Calculated properties

* Y-Sc-Pd compound YSc2Pd3 in P4/mmm, #123, (110) facet, slab thickness = 4.7 Å: DFT-r2SCAN mean nearest-neighbour (NN) spacing 2.668 Å, slab thickness between the outermost nuclei 2.607 Å, shortest interatomic contact 2.620 Å
* Eu2PBr in R-3m, #166, (10-10) facet, slab thickness = 6.1 Å: DFT-PBEsol mean nearest-neighbour (NN) spacing 2.836 Å, slab thickness between the outermost nuclei 6.623 Å, shortest interatomic contact 2.743 Å
* Ag-Au-Sn compound AgAuSn in F-43m, #216, (110) facet, slab thickness = 13.6 Å: DFT-r2SCAN mean nearest-neighbour (NN) spacing 2.750 Å, slab thickness between the outermost nuclei 11.81 Å, shortest interatomic contact 2.707 Å
* niobium tin sulfide (NbSn2S6) in P-31m, #162, 2D form, 1L: r²SCAN+D3(BJ) mean nearest-neighbour (NN) spacing 2.507 Å, distance between the outermost atomic planes 2.861 Å, a-axis lattice constant 6.339 Å
* ruthenium platinum phosphide (RuPtP) in F-43m, #216, (110) facet, slab thickness = 11.8 Å: DFT-r2SCAN mean nearest-neighbour (NN) spacing 2.356 Å, slab thickness between the outermost nuclei 9.819 Å, shortest interatomic contact 2.280 Å
* Mo-Pt-Pd compound MoPtPd, (110)-oriented slab, ~11 Å thick, indexed on the ordered crystal's axes, outermost Pd replaced by Au: DFT-PBEsol mean nearest-neighbour (NN) spacing 2.655 Å, distance between the outermost atomic planes 9.482 Å, shortest interatomic distance between a substituted site and the remainder of the film 2.742 Å
* tungsten silicide (WSi) in P4/nmm, #129, (001) facet, slab thickness = 11.2 Å: DFT-r2SCAN mean nearest-neighbour (NN) spacing 2.540 Å, slab thickness between the outermost nuclei 9.267 Å, shortest interatomic contact 2.522 Å
* Co-Cu-Al compound CoCuAl5 in R3m, #160, (11-20) facet, slab thickness = 7.0 Å: DFT-r2SCAN mean nearest-neighbour (NN) spacing 2.484 Å, slab thickness between the outermost nuclei 5.635 Å, shortest interatomic contact 2.357 Å
* Mg-Nb-Ru-Al compound MgNbRuAl in F-43m, #216, (110) facet, slab thickness = 4.4 Å: DFT-r2SCAN mean nearest-neighbour (NN) spacing 2.546 Å, slab thickness between the outermost nuclei 3.248 Å, shortest interatomic contact 2.453 Å
* Ag-In-Bi compound AgInBi in Immm, #71, (100) facet, slab thickness = 6.2 Å: DFT-r2SCAN mean nearest-neighbour (NN) spacing 2.864 Å, slab thickness between the outermost nuclei 5.069 Å, shortest interatomic contact 2.639 Å
* tantalum cobalt nickel silicide (TaCoNiSi3) in R3m, #160, (11-20) facet, slab thickness = 5.8 Å: DFT-r2SCAN mean nearest-neighbour (NN) spacing 2.285 Å, slab thickness between the outermost nuclei 4.022 Å, shortest interatomic contact 2.242 Å
* SiS2, (010)-oriented slab, about 12 Å thick, with tellurium in place of the outermost sulfur: DFT-PBEsol mean nearest-neighbour (NN) spacing 2.146 Å, distance between the outermost atomic planes 11.76 Å, shortest interatomic distance between a substituted site and the remainder of the film 2.296 Å
* SrGeTeO6 in P312, #149, (11-20) facet, slab thickness = 5.1 Å: DFT-HSE06 mean nearest-neighbour (NN) spacing 1.867 Å, slab thickness between the outermost nuclei 4.315 Å, shortest interatomic contact 1.680 Å
* Ga3PAs2 in C2221, #20, (110) facet, slab thickness = 10.6 Å: DFT-HSE06 mean nearest-neighbour (NN) spacing 2.430 Å, slab thickness between the outermost nuclei 9.618 Å, shortest interatomic contact 2.337 Å
* ScInGa2N4 in C2/m, (010) surface, 6.3 Å film: DFT-r2SCAN mean nearest-neighbour (NN) spacing 1.996 Å, slab thickness between the outermost nuclei 5.129 Å, shortest interatomic contact 1.927 Å
* ScVFe2 in P4/mmm, (110) surface, 10.3 Å film: DFT-r2SCAN mean nearest-neighbour (NN) spacing 2.432 Å, slab thickness between the outermost nuclei 9.095 Å, shortest interatomic contact 2.290 Å
* InGaPSb in Cm, #8, (010) facet, slab thickness = 10.6 Å: DFT-r2SCAN mean nearest-neighbour (NN) spacing 2.482 Å, slab thickness between the outermost nuclei 9.607 Å, shortest interatomic contact 2.323 Å
* Mg-Pd-Zn compound Mg4PdZn2 in R-3m, #166, (0001) facet, slab thickness = 7.2 Å: DFT-r2SCAN mean nearest-neighbour (NN) spacing 2.729 Å, slab thickness between the outermost nuclei 5.385 Å, shortest interatomic contact 2.692 Å
* Ag-Sn compound Ag5Sn, (010)-oriented slab, roughly 9 Å in thickness, a {110} face of the cubic parent, outermost silver substituted with indium: DFT-PBEsol mean nearest-neighbour (NN) spacing 2.889 Å, distance between the outermost atomic planes 8.039 Å, shortest interatomic distance between a substituted site and the remainder of the film 3.053 Å
* Yb-Au-In compound YbAuIn2 in Cmcm, #63, (001) facet, slab thickness = 15.0 Å: DFT-PBEsol mean nearest-neighbour (NN) spacing 2.888 Å, slab thickness between the outermost nuclei 14.33 Å, shortest interatomic contact 2.778 Å
* gallium aluminum sulfide (GaAlS3) in Pnma, #62, (010) facet, slab thickness = 7.1 Å: DFT-HSE06 mean nearest-neighbour (NN) spacing 2.225 Å, slab thickness between the outermost nuclei 7.045 Å, shortest interatomic contact 2.164 Å
* Ca-Mg compound Ca4Mg in P-421c, #114, (001) facet, slab thickness = 15.4 Å: DFT-r2SCAN mean nearest-neighbour (NN) spacing 3.362 Å, slab thickness between the outermost nuclei 13.75 Å, shortest interatomic contact 3.353 Å
* Ru-Ni-Ga compound RuNi4Ga5 in P4/mmm, #123, (110) facet, slab thickness = 6.2 Å: DFT-r2SCAN mean nearest-neighbour (NN) spacing 2.465 Å, slab thickness between the outermost nuclei 4.450 Å, shortest interatomic contact 2.370 Å
* Ta-Pt compound TaPt2, (001)-oriented slab, about 10 Å thick, with palladium in place of the outermost platinum: DFT-PBEsol mean nearest-neighbour (NN) spacing 2.659 Å, distance between the outermost atomic planes 6.940 Å, shortest interatomic distance between a substituted site and the remainder of the film 2.701 Å